Simulation summary

Compound	Space group	System	Method	Remark	Result
tetragonal strontium hafnium oxide	I4/mcm	uniaxial strain ε = +0.75% along [110]	PBEsol	-	total energy per atom referenced to zero strain 0.577 meV/atom; stress along the uniaxial loading direction (positive for tension) 2.042 GPa
DyTlSe2	R-3m	-	HISS	doubtful: the run may have ended in a false, metastable or unconverged electronic or spin state	largest local magnetic moment (spin contribution) 4.816 μ_B
CdHgSSe	P3m1	-	HSEsol	-	calculated band gap Eg 0.7 eV
MnAl2TiO6	R3	-0.5% biaxial strain parallel to (0001)	r²SCAN	not the ground state	V/N 9 Å³ per atom
Ti3S2Se4	P3m1	-	r2SCAN+D3(BJ)	-	near-Fermi-level density of states (DOS, window half-width ≈ 0.2 eV) 0.198 states/eV per atom
Sr6FeCoC8	P-1	-	BEEF-vdW	-	calculated band gap Eg 0.0 eV
LaPd3	P63/mmc	-	r²SCAN	-	near-Fermi-level density of states (DOS, window half-width ≈ 0.4 eV) 0.352 states/eV per atom
Ir2BiAsS2	P21	-	PBEsol+U	-	me* 0.57 mₑ
Eu3SnZnTe5	R3m	at 2 GPa	vdW-DF2	-	calculated band gap Eg 0.0 eV
La5Sc3Sb8	R-3m	-	PET-OMAD-S+D3(BJ) (machine-learned potential)	-	V/N 29 Å³ per atom
Sr2ErPt4Si3	P-4m2	lattice parameters set to Sr2ErPt4Ga3 values	MS1	-	total magnetic moment per atom 0.3 Bohr magnetons per atom
Ag2HgGeSOTe2	P1	+1% biaxial strain in the (001) plane	HSE06	-	calculated direct gap Eg,dir 0.306 eV